Compound & Case & Method & Remark & Peak cross-section of the O K-edge absorption (1st of 3 peaks) [Mb] & Peak cross-section of the O K-edge absorption (2nd of 3 peaks) [Mb] & Peak cross-section of the O K-edge absorption (3rd of 3 peaks) [Mb] \\
\hline
amorphous form of InGaZnO$_{4}$ & O atom (of a hydroxyl; neighbours Ga at 2.02 Å (which has 6 O), In at 2.23 Å (5 O), In at 2.48 Å (5 O); H at 0.981 Å; 0.98 Å from the defect) at interstitial H (charge +1; as a hydroxyl; nearest metals In at 2.3 Å, Ga at 2.4 Å, In at 2.5 Å, Ga at 2.6 Å and Ga at 2.9 Å), broadened by 1 eV, energy scale aligned to the experimental peak of ZnO & r2SCAN with half a core hole & not checked against measurements; a learned potential made the glass & 0.58 & 1.25 & 1.34 \\